First-principles data

Compound  Space group  System  Method  Remark  Result
Fe3Al2B2  Cmmm  (110) surface, 5.7 Å film  GGA-PBEsol  -  density of states within about 0.2 eV of the Fermi level 0.710 states/eV per atom; spin polarisation near the Fermi level -29.39 %; largest spin moment on one atom 2.026 μB
α′-Ag3In  Pm-3m  Si substituting for In, 1 in 8  BEEF-vdW  doubtful  density of states within about 0.4 eV of the Fermi level 0.348 states/eV per atom
YTi2Rh3  P4/mmm  (101) facet, 8.8 Å film  GGA-PBEsol  -  work function 3.72 eV
In2Al3P4Sb  Cm  (010) surface, 8.2 Å film  GGA-PBEsol  -  surface energy 0.72 J/m²